Compound, Space group, Method, Result
AcRuGe3, Pm-3n, r²SCAN, density 8.89 g/cm³; energy above competing phases 112 meV/atom; cohesive energy 4.80 eV/atom; states at Fermi level 0.54 per eV per atom
InHfRh2(1 1 2) slab, "I4/mmm, No. 139", r²SCAN, work function 4.36 eV
Al2CdSiN4, "Pmn21, No. 31", HSE06, calculated least direct gap 4.04 eV; calculated band gap with spin-orbit coupling 3.76 eV; density 4.69 g/cm³; energy above competing phases 62 meV/atom
AlCu2CaSr(0 1 3) slab, "Imm2, No. 44", r²SCAN, surface energy 0.76 J/m²